Simulation summary

formula & space group & functional & remark & result \\
\hline
Cu₂Ge₂As₃P & C2 & r²SCAN & - & DOS at E_F 0.50 per eV per atom \\
CaSc₂Zn₃ & P4/mmm & r²SCAN & metallic, and in good metals electrons carry most of the heat & K/μ 1.59; longitudinal sound velocity v_L 5.08 km s⁻¹; v_t 2.97 km s⁻¹; mean sound speed 3.30 km s⁻¹; θ_D 361 K; κ_L,min 0.83 W m⁻¹ K⁻¹ \\